Calculated properties

Crystal & Case & Method & Remark & Binding energy E$_{b}$ of the oxygen 1s level with respect to the vacuum level of the surface without adsorbates (calibrated to one measured line) [eV] & ΔE$_{B}$(O 1s) relative to the substrate line [eV] \\
\hline
hydroxylated ($\bar{1}$11) surface of monoclinic HfO$_{2}$ with 2.3 terminal and 2.3 bridging OH groups per nm² & surface O atom (bonded to Hf, and to W of the adsorbate; accepting an H bond from O; level with the adsorbate-free surface's top heavy atom) beside the adsorbed product of the step O-H* + W(NtBu)2(NMe2)2 → O-W(NtBu)2(NMe2)* + HNMe2, coverage 0.76 per nm² & HSE06 ΔSCF on r2SCAN+rVV10 geometries & its lab check passed, but had no case like this; the product may have lower forms & 535.32 & 0.13 \\